Computed values

Crystal & Symmetry & Method & Result \\
\hline
Sc4Bi2PSe & #10 & r²SCAN & Sc 3d electron count per atom (filled states) 1.8; DOS-weighted average of E − EF over occupied Sc 3d states -2.66 eV; Bi 6s electron count per atom (filled states) 1.7; DOS-weighted average of E − EF over occupied Bi 6s states -11.18 eV; Bi 6p electron count per atom (filled states) 3.9; DOS-weighted average of E − EF over occupied Bi 6p states -2.61 eV \\
Am8Sb3O8 & #12 & r²SCAN & Sb 5p electron count per atom (filled states) 3.4; DOS-weighted average of E − EF over occupied Sb 5p states -1.78 eV; O 2p electron count per atom (filled states) 4.7; DOS-weighted average of E − EF over occupied O 2p states -4.56 eV \\
Hf4CoCuAs2 & #6 & r²SCAN & Hf 5d electron count per atom (filled states) 3.2; DOS-weighted average of E − EF over occupied Hf 5d states -2.38 eV; Co 3d electron count per atom (filled states) 7.8; DOS-weighted average of E − EF over occupied Co 3d states -2.10 eV; Cu 3d electron count per atom (filled states) 9.6; DOS-weighted average of E − EF over occupied Cu 3d states -3.90 eV \\
C10H8N2O & P-1 & r²SCAN+rVV10 & C 2p electron count per atom (filled states) 2.7; occupied C 2p band centre relative to the VBM -5.29 eV; H 1s electron count per atom (filled states) 0.7; occupied H 1s band centre relative to the VBM -5.53 eV; O 2p electron count per atom (filled states) 4.2; occupied O 2p band centre relative to the VBM -6.26 eV \\